Ge-doped wurtzite Zn0.67Mg0.33O with Ge on 4.17% of cation sites and charge-compensating vacancies on 4.17% of cation sites, stress-free, Zn28Mg16Ge2O48 SQS supercell, one configuration
functional: hybrid DFT (HSE06)
remark: this method missed its lab check
calculated energy band gap (counting any defect levels): 2.8 eV

monolayer NbOClBr (NbOI2 type, ordered Cl/Br bridges, metals paired across the chlorine bridges), relaxed from a polar initial structure
functional: HSE06 on r²SCAN+rVV10 geometries
remark: not checked against measurements
calculated energy band gap: 1.8 eV